First-principles data

With r²SCAN+DMFT at 600 K with no U on the anions, paramagnetic, from the conductivity under 0.5 eV, we obtain for Al2O5V (Cmcm) (remark: as a metal, which may be false) an effective plasma frequency ωp from the DMFT optical spectral weight below 0.5 eV of 0.49 eV.
With r²SCAN, we obtain for C4Ni13Y4 (Cmmm) (remark: the magnetic order is undecided) a maximum local magnetic moment of 0.13 Bohr magnetons, a net magnetization of 0.02 T, a magnitude of the spin polarisation of the Fermi-level density of states of 3 % and an energy of the lowest non-ferromagnetic order relative to the ferromagnetic state of -1 meV per magnetic atom.
With r²SCAN, of the electrons alone, at long wavelengths, we obtain for c-HfO2 an optical birefringence of 0.000 and a refr. index of 2.215. When HfO2 (phase not stated) is measured, the refractive index is 1.95 (infrared).
With Boltzmann equation in PET-MAD, on a structure that the potential relaxed and DFT didn't, with P's mass set to 75, we obtain for BaP2Sn2 (R-3m) (temperature: 300, mass of: P, mass: 75.0) an average lattice thermal conductivity at 300 K from the Boltzmann transport equation (machine-learned potential, mass of one element changed) of 3.42 W/m-K, a maximum directional κ_lat at T = 300 K from the phonon BTE with an ML potential and an artificial mass for one element of 4.10 W/m-K, a phonon thermal conductivity κph in the lowest-κ direction at 300 K, from the Boltzmann equation with an ML potential and a modified mass for one element of 2.06 W/m-K, a ratio of maximum to minimum directional lattice thermal conductivity at 300 K from the Boltzmann transport equation with a machine learning potential and a modified atomic mass for one element of 1.99, a MLIP-BTE mean phonon thermal conductivity κph at 300 K with no isotopic disorder and the atomic mass of one element replaced of 3.46 W/m-K and an average fractional linewidth Γ/ω at T = 300 K from the ML-potential phonon BTE with a fictitious mass for one atomic species of 1.29 %.
Calculations on Cu2NiZn (P4/mmm) with G0W0 from r²SCAN yield an inelastic lifetime τ of 2 eV electrons in the G0W0 approximation of 10.4 fs, a mean free path for inelastic scattering of 2 eV electrons at the G0W0 level of 13.9 nm, a mean free path for inelastic scattering of 5 eV electrons at the G0W0 level of 2.7 nm, a G0W0 hole lifetime at 2 eV of 6.1 fs and a G0W0 hole inelastic mean free path at 2 eV of 1.0 nm.
Calculations on CaLaN4 (I41/amd) with r²SCAN yield a modulus of elasticity in shear of 42 GPa and a modulus of elasticity in tension of 112 GPa.
Calculations on CuNa2O2 (Cmc21) with r²SCAN yield a calculated band gap of 1.44 eV.
With vdW-DF-cx, we obtain for Hf4IrTl (P4/mmm) a magnetization M of 0.00 μB/atom.